First-principles data

rev-vdW-DF2//r2SCAN+rVV10 predicts that the reaction Ga(NMe2)3* → Ga vacancy + Ga(NMe2)3(g) at a top Ga atom (originally bonded to 3 F and 2 O) on fluorinated β-Ga2O3(010) with 11.6×10¹⁴ F/cm² (1.37 nm² supercell) (remark: not checked against measurements; a state may be metastable; the surface is metastable, as it has a lower form) has an energy required for desorption of the etch product of 4.84 eV. rev-vdW-DF2//r2SCAN+rVV10 predicts that the reaction Mg(hfac)* + F* → Mg vacancy + MgF(hfac)(g) at a top Mg atom (originally bonded to 5 F) on MgF2(110) facet (1.58 nm² supercell) (remark: not checked against measurements) has an energy required for desorption of the etch product of 5.05 eV. ωB97M-V//r2SCAN+rVV10 predicts that the reaction Hf(OCH3)* + 3 F* → Hf vacancy + HfF3(OCH3)(g) at a top Hf atom (originally bonded to 6 F) on amorphous HfF4 (1.39 nm² cell) (remark: not checked against measurements; one site of one small amorphous model) has an energy required for desorption of the etch product of 3.38 eV. r2SCAN+rVV10 predicts that the reaction InH2* + F* → In vacancy + InH2F(g) at a top In atom (originally bonded to 3 O and 3 F) on fluorinated bixbyite In2O3(111), with 3.4 F per nm² (1.78 nm² cell) (remark: not checked against measurements; a state may be metastable) has an energy required for desorption of the etch product of 3.89 eV. r2SCAN+rVV10 predicts that the reaction Sn(hfac)2* + 2 F* → Sn vacancy + SnF2(hfac)2(g) at a top Sn atom (originally bonded to 5 O and 1 F) on fluorinated rutile SnO2(110) surface with F coverage of 9.3 nm⁻² (1.29 nm² supercell) (remark: not checked against measurements; a state may be metastable; crowded by its periodic images; sensitive to the slab's thickness) has an energy required for desorption of the etch product of 3.13 eV. RPBE//r2SCAN+rVV10 predicts that the reaction La(py)2* + 3 Cl* → La vacancy + LaCl3(py)2(g) (py = pyridine) at a top La atom (originally bonded to 8 Cl) on LaCl3(10-10) facet (1.96 nm² supercell) (remark: not checked against measurements; a state may be metastable) has an energy required for desorption of the etch product of 0.70 eV. r2SCAN+rVV10 predicts that the reaction AlH2* + F* → Al vacancy + AlH2F(g) at a top Al atom (originally bonded to 5 F) on α-AlF3(11-20) (1.39 nm² cell) (remark: not checked against measurements) has an energy required for desorption of the etch product of 3.59 eV. ωB97M-V//r2SCAN+rVV10 gives the reaction Ni(N2H4)2* + 2 Cl* → Ni vacancy + NiCl2(N2H4)2(g) at a top Ni atom (originally bonded to 5 Cl) on NiCl2(10-14) facet (1.44 nm² supercell) (remark: not checked against measurements; another spin state is close in energy) an energy required for desorption of the etch product of 4.00 eV. RPBE//r2SCAN+rVV10 gives the reaction AlCl2* + F* → Al vacancy + AlFCl2(g) at a top Al atom (originally bonded to 3 F and 3 O) on surface-fluorinated α-Al2O3(0001), 10.2 F nm⁻² (restructured surface, 1.37 nm² supercell) (remark: not checked against measurements; a state may be metastable; the starting site has a lower form; the surface has many rebuilt forms, and lower ones may exist) an energy required for desorption of the etch product of 2.62 eV. HSE06-D3(BJ)//r2SCAN+rVV10 gives the reaction Hf(CH3COO)4* + 4 H* (on O) → Hf vacancy holding 4 H + Hf(CH3COO)4(g) at a top Hf atom (originally bonded to 6 O) on HfO2(-111) (monoclinic phase, bare surface) (1.31 nm² supercell) (remark: not checked against measurements; a state may be metastable; crowded by its periodic images; the last uptake includes an O atom's return to its site) an energy required for desorption of the etch product of 5.68 eV. RPBE//r2SCAN+rVV10 predicts that the reaction Mo(hfac)3* → Mo(hfac)3(g) at the added Mo atom (originally bonded to 4 Mo) on Mo(110) carrying one adatom (1.75 nm² supercell) (remark: not checked against measurements; a state may be metastable; crowded by its periodic images) has an energy required for desorption of the etch product of 1.84 eV. ωB97M-V//r2SCAN+rVV10 gives the reaction Zn(py)2* + 2 F* → Zn vacancy + ZnF2(py)2(g) (py = pyridine) at a top Zn atom (originally bonded to 4 F and 1 O) on fluorinated ZnO(10-10) in the wurtzite structure, 11.9×10¹⁴ F/cm² (1.34 nm² supercell) (remark: not checked against measurements; the surface is metastable, as it has a lower form) an energy required for desorption of the etch product of 3.47 eV. r2SCAN+rVV10 predicts that the reaction Al(HCOO)2* + F* → Al vacancy + AlF(HCOO)2(g) at a top Al atom (originally bonded to 4 F and 2 O) on amorphous-phase AlOF (restructured surface, 1.39 nm² supercell) (remark: not checked against measurements; a state may be metastable; one site of one small amorphous model) has an energy required for desorption of the etch product of 6.11 eV. HSE06-D3(BJ)//r2SCAN+rVV10 gives the reaction LaH2* + F* → La vacancy + LaH2F(g) at a top La atom (originally bonded to 9 F) on LaF3(0001) facet (1.33 nm² supercell) (remark: not checked against measurements) an energy required for desorption of the etch product of 6.35 eV. rev-vdW-DF2//r2SCAN+rVV10 predicts that the reaction Mg(OCH3)2* → Mg vacancy + Mg(OCH3)2(g) at a top Mg atom (originally bonded to 5 Cl) on MgCl2(10-14) facet (1.56 nm² supercell) (remark: not checked against measurements) has an energy required for desorption of the etch product of 4.29 eV. rev-vdW-DF2//r2SCAN+rVV10 gives the reaction CuI* + Cl* → Cu vacancy + CuClI(g) at a top Cu atom (originally bonded to 4 Cl) on CuCl2(001) (1.67 nm² cell) (remark: not checked against measurements; a lower magnetic state may exist; its electronic state is in doubt) an energy required for desorption of the etch product of 2.66 eV. HSE06-D3(BJ)//r2SCAN+rVV10 predicts that the reaction Hf(OCH3)2* + 2 Cl* → Hf vacancy + HfCl2(OCH3)2(g) at a top Hf atom (originally bonded to 4 O and 3 Cl) on chlorinated m-HfO2(-111) with 9.2 Cl/nm² (1.31 nm² supercell) (remark: not checked against measurements; includes the strain of a crowded layer; may include a rearrangement of the surface) has an energy required for desorption of the etch product of 2.80 eV. HSE06-D3(BJ)//r2SCAN+rVV10 gives the reaction Zr(NH3)* + 4 F* → Zr vacancy + ZrF4(NH3)(g) at a top Zr atom (originally bonded to already come out onto the surface, 6.4 Å from its site, and has 6 F) on fluorinated m-ZrO2(-111) with 18.0 F/nm² (restructured surface, 1.33 nm² supercell) (remark: not checked against measurements; includes a rearrangement of the surface; the surface has many rebuilt forms, and lower ones may exist; the surface is metastable, as it has a lower form) an energy required for desorption of the etch product of 2.74 eV. HSE06-D3(BJ)//r2SCAN+rVV10 gives the reaction Hf(acac)2* + 2 F* → Hf vacancy + HfF2(acac)2(g) at a top Hf atom (originally bonded to 6 F) on HfF4(100) (1.52 nm² cell) (remark: not checked against measurements; a state may be metastable) an energy required for desorption of the etch product of 4.04 eV. rev-vdW-DF2//r2SCAN+rVV10 gives the reaction Ga(hfac)3* → Ga vacancy + Ga(hfac)3(g) at a top Ga atom (originally bonded to 5 F) on amorphous-phase GaF3 (1.39 nm² supercell) (remark: not checked against measurements; a state may be metastable; crowded by its periodic images; one site of one small amorphous model) an energy required for desorption of the etch product of 0.76 eV. RPBE//r2SCAN+rVV10 gives the reaction Sn(NH3)* + 4 F* → Sn vacancy + SnF4(NH3)(g) at a top Sn atom (originally bonded to 6 F) on SnF4(001) (1.65 nm² cell) (remark: not checked against measurements) an energy required for desorption of the etch product of 1.86 eV. ωB97M-V//r2SCAN+rVV10 gives the reaction Zr(dmae)* + 3 F* → Zr vacancy + ZrF3(dmae)(g) (dmae = 2-dimethylaminoethoxide) at a top Zr atom (originally bonded to 6 F) on ZrF4(100) in the β phase (1.54 nm² supercell) (remark: not checked against measurements) an energy required for desorption of the etch product of 4.34 eV. HSE06-D3(BJ)//r2SCAN+rVV10 gives the reaction LiI* → Li vacancy + LiI(g) at a top Li atom (originally bonded to 5 F) on LiF(100) facet (1.18 nm² supercell) (remark: not checked against measurements) an energy required for desorption of the etch product of 3.52 eV. RPBE//r2SCAN+rVV10 predicts that the reaction CuCl2(PMe3)2* → CuCl2(PMe3)2(g) at the added Cu atom (originally bonded to 3 Cu) on Cu(111) carrying one adatom (1.37 nm² supercell) (remark: not checked against measurements; a state may be metastable) has an energy required for desorption of the etch product of 0.60 eV. RPBE//r2SCAN+rVV10 gives the reaction In(NMe2)3* → In vacancy + In(NMe2)3(g) at a top In atom (originally bonded to 6 F) on InF3(01-12) facet (1.17 nm² supercell) (remark: not checked against measurements; a state may be metastable) an energy required for desorption of the etch product of 2.14 eV. RPBE//r2SCAN+rVV10 predicts that the reaction Zn(CO)2* + 2 F* → Zn vacancy + ZnF2(CO)2(g) at a top Zn atom (originally bonded to 5 F) on ZnF2(110) (1.65 nm² cell) (remark: not checked against measurements; a state may be metastable) has an energy required for desorption of the etch product of 1.02 eV. rev-vdW-DF2//r2SCAN+rVV10 gives the reaction CoCl2(PMe3)* → CoCl2(PMe3)(g) at the added Co atom (originally bonded to 3 Co) on Co(0001) with an adatom (1.31 nm² cell) (remark: not checked against measurements; a state may be metastable; another spin state is close in energy) an energy required for desorption of the etch product of 3.39 eV. ωB97M-V//r2SCAN+rVV10 predicts that the reaction YCl3(TMEDA)* + 3 H* (on O) → Y vacancy holding 3 H + YCl3(TMEDA)(g) (TMEDA = tetramethylethylenediamine) at a top Y atom (originally bonded to 5 O) on clean Y2O3(111) surface of the bixbyite phase (1.94 nm² supercell) (remark: not checked against measurements; a state may be metastable) has an energy required for desorption of the etch product of 4.74 eV. HSE06-D3(BJ)//r2SCAN+rVV10 gives the reaction Sr(acnac)* + F* → Sr vacancy + SrF(acnac)(g) (acnac = 4-iminopent-2-en-2-olate) at a top Sr atom (originally bonded to 7 F) on SrF2(111) (1.29 nm² cell) (remark: not checked against measurements) an energy required for desorption of the etch product of 5.82 eV. rev-vdW-DF2//r2SCAN+rVV10 predicts that the reaction Ru(HCOO)3* → Ru(HCOO)3(g) at the added Ru atom (originally bonded to 3 Ru) on Ru(0001) carrying one adatom (1.57 nm² supercell) (remark: not checked against measurements; a state may be metastable; its electronic state is in doubt) has an energy required for desorption of the etch product of 3.96 eV.